DFT results

| Formula | System | Method | Remark | Result |
|---|---|---|---|---|
| rutile TiO₂ supercell (16 formula units) containing 1 oxygen vacancy and 2 La substituting for Ti | lowest arrangement found, stress-free, space group P1, the ideal rutile cell's axes a ≤ b, single domain at 0 K and fixed strain | PBEsol | the same calculation in r2SCAN+rVV10 missed its lab check; the rutile cell is partly reconstructed; the rutile cell can't hold a distortion that may lower it; undoped rutile TiO2 comes out much too soft | large-signal permittivity along c over ±1 MV/cm 89.1; induced polarization P_ind at E = 1 MV/cm (along c, stiffer polarity) 7.30 μC cm⁻²; stored energy density U for a 1 MV/cm field in the less polarizable sense of the c axis 3.69 J/cm³; P_ind (1 MV/cm, c axis, softer polarity) 8.30 μC cm⁻²; stored energy density at 1 MV/cm along c (softer field polarity) 4.34 J/cm³ |
| aqueous equilibrium [MoO2(C6H4O2)(OH)(H2O)]⁻ ⇌ [MoO3(C6H4O2)]²⁻ + H2O + H⁺ | ligand, in any protonation state: catecholate | ωB97M-V/SMD//B3LYP-D4 with 12 explicit outer waters plus a DLPNO-CCSD(T) correction found without them | the same calculation in ωB97M-V/SMD missed its lab check; the method's mean absolute error on like measurements is 1.9 log units | negative base-10 logarithm of the acid dissociation constant at 25 °C 4.9 |